Calculated properties

crystal; symmetry; method; result
CoPd2Te2; P321; r2SCAN; "crystal density 8.46 g/cm³; E_coh 3.68 eV/atom; total DOS at the Fermi energy 0.439 per eV per atom"
Mn2MoO6; P312; r2SCAN+U; "crystal density 5.13 g/cm³; formation energy with respect to competing phases 64 meV atom⁻¹"